DFT results

SnGeS2Se2, sheet; DFT-PBEsol (remark: doubtful); electron affinity: 5.7 eV
sinoite (Si2N2O), (1 1 0)-oriented surface, t_film = 18.8 Å; DFT-r2SCAN; electron affinity: 2.6 eV
(10-10)-oriented Bi2Se surface (P-3m1, trigonal), t_film = 7.2 Å; DFT-PBEsol; work function: 3.9 eV
(1 0 0)-oriented YNbO4 surface (P21, monoclinic), t_film = 15.6 Å; DFT-PBE; electron affinity: 4.0 eV